[RPBE//r2SCAN+rVV10] clean Si(001)-2x1, reaction GeH3SiH3(g) → GeH3* + SiH3* (dissociative adsorption; the two halves go to opposite ends of two neighbouring dimers) at whichever two nearby dimer atoms give the lowest path (bare Si and bare Si), slab model with a 2.36 nm² lateral cell (remark: not checked against measurements): adsorption energy before reaction (negative if bound) = 0.06 eV, reaction energy (from the separated reactants to the product, at the best site found) = -1.76 eV
[r2SCAN+rVV10] F-covered SiO2(0001) (α-quartz, 9.7 F/nm²), etch step (*O)2SiF2 + CF2(g) → (*O)SiF2-CF2-*O (CF2 inserting into the Si-O back bond), simulation box with 1.44 nm² in-plane area (remark: not checked against measurements): adsorption energy before reaction (negative if bound) = -0.26 eV, reaction energy (from the separated reactants to the product) = -0.70 eV